DFT results

[r2SCAN+U] iron(III) vanadate [Cc, No. 9]: density = 2.15 g/cm³, energy above competing phases = 55 meV/atom; vs experiment: FeVO4 (phase not stated): density 3.65 g/cm³ (crystalline phase)
[r2SCAN+U+rVV10] Cr₂O₃F [Amm2, No. 38]: density = 4.78 g/cm³, states at Fermi level = 0.167 per eV per atom
[r2SCAN] ZnCu₂B₂S₅ [P2₁, No. 4]: magnetic moment = 0.00 μB per atom
[PBE] LiMgPdSn-type AlCoMnV: magnetic moment = 0.00 μB per atom
[r2SCAN+rVV10] W₂NbKSe₆ [P6̄2m, No. 189]: calculated band gap = 1.31 eV
[r2SCAN+U] titanium(IV) oxide-II [Pbcn, No. 60]: magnetic moment = 0.00 μB per atom
[r2SCAN] Ta₉Co₂S₆ [P6̄2m, No. 189]: magnetic moment = 0.00 μB per atom
[r2SCAN] Ni₄RbSi₂ [R3̄m, No. 166], no spin: shear modulus = 34 GPa, Young's modulus = 89 GPa
[HSE06] K2Pd3S4 [Fmmm]: magnetic moment = 0.00 μB per atom
[r2SCAN] Sn₂PdRu₃Mg₂ [P4̄m2, No. 115]: magnetic moment = 0.00 μB per atom
[r2SCAN] RuCsF₃ [P4/mmm, No. 123]: calculated band gap = 0.91 eV
[r2SCAN] AlMoO2(OH)2 [Fdd2]: formation energy = -1.92 eV per atom
[r2SCAN+U] Ni₂TeO₆ [P312, No. 149]: formation energy = -0.95 eV per atom
[PBE] PbTl₂Cs₂ [I4/m, No. 87]: formation energy = -0.17 eV per atom
[HSEsol] caesium germanium chloride [P6₃mc, No. 186]: calculated band gap = 4.68 eV
[r2SCAN] AuMgF₅ [P1̄, No. 2]: calculated band gap = 2.76 eV